{"formula": "BaAgO2", "sg": "Cmcm", "xc": "r2SCAN", "unscreened plasma energy of free electrons [eV]": 3.19, "least unscreened plasma energy over polarisations [eV]": 0.24, "lowest plasmon [eV]": 2.64, "interband onset [eV]": 2.94, "width of clear window above plasmon [eV]": 0.30, "sunlight absorbed by an opaque piece [%]": 63}
{"formula": "InOSr₃", "sg": "No. 15", "xc": "r2SCAN+rVV10", "unscreened plasma energy of free electrons [eV]": 2.49, "least unscreened plasma energy over polarisations [eV]": 0.80, "lowest plasmon [eV]": 7.59, "plasmonic quality −ε1/ε2 at 633 nm": 0.29, "sunlight absorbed by an opaque piece [%]": 51, "daylight through a 10 nm film [%]": 55}